DFT results

Tl2IrBr2Cl4 (space group C2/m, #12) / r²SCAN+rVV10 / average QTAIM charge of Tl 0.78 e / average QTAIM charge of Ir 1.08 e / average QTAIM charge of Br -0.35 e / average QTAIM charge of Cl -0.48 e
BaPd2Al2 (space group I4/mmm, #139) / r2SCAN / DOS at EF 0.46 per eV per atom
Pd6PtAg5 (space group Immm, #71) / r2SCAN / volume-normalized absorption cross section of a small nanosphere in water (400–700 nm) 21 μm²/μm³ / volume-normalized absorption cross section of a small nanosphere in water (700–1350 nm) 4.5 μm²/μm³
Ba6Mg2In (space group Fmmm, #69) / r2SCAN / net magnetization 0.02 Bohr magnetons per atom
K2MgSnPo4 (space group I-42m, #121) / HSE06 / computed direct gap Eg^dir 1.28 eV / computed band-gap energy (incl. SOC) 0.58 eV / computed minimum direct band gap with spin-orbit coupling 1.00 eV
olivine-type Mn2SiS4 / r2SCAN / electron effective mass m* 1.10 m_0
CsMgUBr6 (space group P-31c, #163) / r²SCAN+U shifted to the HSE06 gap / direct optical absorption onset E_onset at 1 μm⁻¹ 3.01 eV / computed energy difference ΔE (absorption onset minus band gap) 0.00 eV / direct optical absorption onset E_onset at 10 μm⁻¹ 3.59 eV / direct absorption coefficient at 589 nm 0.00 per μm / ideal solar cell efficiency for a 0.5 μm thick absorber with direct absorption only 4.0 %
MgHfRuIr (space group F-43m, #216) / r2SCAN / computed band-gap energy (incl. SOC) 0.00 eV